Calculated properties

When tetragonal PbTiO3 (210) deposited on SrHBr (001) is calculated with r2SCAN+rVV10, the work of separation is 0.631 J/m², the shortest distance across is 2.77 Å and the interface dipole is -0.272 eV.

When WS2 (0001) deposited on MoSe2 (0001), coincidence cell 2 is calculated with r2SCAN+rVV10, the work of separation is 0.307 J/m², the shortest distance across is 3.43 Å and the interface dipole is 0.0256 eV.

We ran r2SCAN+rVV10 on MoB2 (10-11) deposited on Te (10-10) (remark: this method failed a lab check: work of separation) and found that its work of separation is 2.41 J/m².

We ran r2SCAN+rVV10 on P63/mmc Tc(10-11) on Pnma TiSi(210), fit 2 and found that its work of separation is 4.62 J/m², its shortest distance across is 2.36 Å and its contact potential is 0.338 eV.